DFT results

LiY3Si2O8F2 (C2/c) | r²SCAN shifted to the HSE06 gap | index of refraction for b-polarized light (589 nm) 1.73 | refractive index at 589 nm for light polarized at 63° to a 1.73 | refractive index at 589 nm at 21° to the c axis 1.75
BaLaSn3 (Cmcm) | DFT-r2SCAN | formation energy per atom -0.74 eV/atom
PuHCl6 (C2/c) | r²SCAN+rVV10 | DOS effective mass md* of the conduction band 21 m_e | NC (300 K) 2.5e+21 per cm³ | energy separation to the next conduction band of the same spin 0.00 eV | separation between Ec↑ and Ec↓ 0.70 eV | hole effective mass 10 m_e | effective hole mass for density of states calculations 8.2 m_e
V4CrRu3 (Pmmm) | DFT-r2SCAN | CIELAB lightness L* 83 | a* -2 | colour coordinate b* -1 | chroma (C*ab) 2
Rh2ZnSi (P4/mmm) | DFT-r2SCAN | unscreened free-electron (Drude) plasma energy 5.44 eV | lowest unscreened intraband plasma energy over electric-field directions 5.09 eV | lowest plasmon energy 20.73 eV | total solar absorptance of an opaque surface 45 % | daylight transmission at 10 nm thickness 30 % | width of the hyperbolic frequency range 0.00 eV
SrAgBeF5 (Cmcm) | DFT-HSE06 | calculated band gap 4.29 eV
Y2FeCo3 (P6_3/mmc) | DFT-r2SCAN | site-resolved magnetic moment (Y) -0.34 μ_B | site-resolved magnetic moment (Fe) 2.82 μ_B | site-resolved magnetic moment (Co) 1.67 μ_B
CaZr(BO3)2 (R-3) | DFT-r2SCAN | Zr 4d orbital occupancy per atom 1.7 | occupied Zr 4d band center relative to the valence band maximum -3.46 eV | B 2p orbital occupancy per atom 1.0 | occupied B 2p band center relative to the valence band maximum -4.22 eV | O 2p orbital occupancy per atom 5.0 | occupied O 2p band center relative to the valence band maximum -2.50 eV